Calculated properties

With TASK, we obtain for a (001)-oriented Br3Rb2Tl surface (Immm) (film thickness 14.3 Å) an ionization potential of 5.25 eV.

With HSE12s, we obtain for a (100)-oriented Al2InNP2 surface (Imm2) (film thickness 9.4 Å) an ionization potential of 6.01 eV.

Calculations on a (100)-oriented Ga2InP3 surface (C2) (film thickness 11.8 Å) with HISS+SOC yield an ionization potential of 5.92 eV.

Calculations on a 2D sheet of Bi2S3Sb2Se3 (Pmc2_1) (number of layers: 2) with rVV10 (remark: doubtful) yield an ionization potential of 5.59 eV.

With HSE, we obtain for a (001)-oriented Ga2N7Sc5 surface (C2/m) (film thickness 13.7 Å) an ionization potential of 4.13 eV.

With r²SCAN, we obtain for a (001)-oriented Rb2Se5V surface (C2) (film thickness 4.9 Å) (remark: not the ground state) an ionization potential of 4.12 eV.

With HISS, we obtain for the (10-11) surface of α-quartz GeO2 (P3121) (3.4 Å film) an ionization potential of 8.63 eV.

With HSE, we obtain for the (110) surface of HgZnSSe (P2221) (4.1 Å film) an ionization potential of 6.30 eV.

Calculations on a slab model of the (010) surface of MgTe (thickness ≈ 14 Å, Se substituted for the outermost Te) with r²SCAN yield an ionization potential of 5.90 eV.

With vdW-DF2, we obtain for a (10-10)-oriented BaO surface (P6_3/mmc) (film thickness 11.7 Å) an ionization potential of 3.28 eV. Measurements on BaO (Fm-3m) find an ionisation energy of 5 eV (photoemission threshold).

With GGA-PBEsol, we obtain for a (010)-oriented Bi2O2Se3Sr2 surface (C2/m) (film thickness 4.1 Å) an ionization potential of 5.19 eV.

With HISS+SOC, we obtain for the (100) surface of Be4CdTe5 (I-4m2) (6.1 Å film) an ionization potential of 5.40 eV.